DFT results

r²SCAN gives HgCdBe3Se5 (space group #9) a r2SCAN high-frequency relative permittivity of 6.68.
r²SCAN+rVV10 predicts that AgMn2InTe4 (space group #121) has a largest atom-resolved magnetic moment of 4.32 Bohr magnetons, a net magnetization of 0.00 T and a min(E_non-FM) − EFM of -67 meV per magnetic atom.